DFT results

| formula | space group | system | functional | remark | result | lab value |
|---|---|---|---|---|---|---|
| BiSbSeTe₂ | - | sheet | rVV10 | doubtful | electron affinity (EA) 4.93 eV | - |
| Ti2Ni2GeSi | Pmn21 | (100) surface, 3.6 Å film | DFT-PBE | doubtful: it includes the strain energy of another functional's geometry | surface energy per unit area 2.09 J m⁻² | - |
| Sn2Si3C5 | Cm | neutral Sn vacancy (site 1 of 2), 30-atom cell, from the pure elements | DFT-PBE | - | E_f 4.92 eV | - |
| 2H-Si₀.₅Ge₀.₅ (101̄0) | - | 16.9-Å-thick slab passivated with hydrogen | DFT-PBE | - | computed bandgap 0.63 eV | Si0.5Ge0.5 (alloy, amorphous): optical gap = 1.43 eV (film, hydrogenated a-Si,Ge:H, about 50 at.% Ge, magnetron sputtered, Tauc plot) |
| B19 MoPt | - | - | DFT (LDA) | - | computed bandgap 0.00 eV | - |
| quartz (SiO₂) | #154 | (0001)-oriented surface, 9.1 Å thick | DFT-PBEsol | - | mean nearest-neighbor separation 1.603 angstrom; z_max − z_min of the slab's atomic positions 8.179 angstrom; smallest interatomic separation 1.529 angstrom | - |
| NaCl | - | (001) film, thickness ≈ 14 Å, Ag substituted for the outermost Na | DFT (r2SCAN) | - | VBM depth below vacuum 5.97 eV | - |
| cubic YB₆ | #221 | - | PBEsol+U | - | density of states within about 0.4 eV of the Fermi energy 0.120 states/eV per atom | - |